DFT results

Ru(0001)-(2×2) with 0.25 ML of O in hcp sites, surface Ru atom (bonded to 9 Ru, and to O of the adsorbate; 1.2 Å below the adsorbate-free surface's top heavy atom) beside intact adsorbed BuPO3H2, coverage 0.57 per nm² by PBEsol ΔSCF on r2SCAN+rVV10 geometries (remark: its lab check passed, but had no case like this) → EB(Ru 3d5/2) (EF = 0, calibrated to one experimental line) 279.85 eV, Ru 3d5/2 binding energy shift relative to the substrate peak -0.14 eV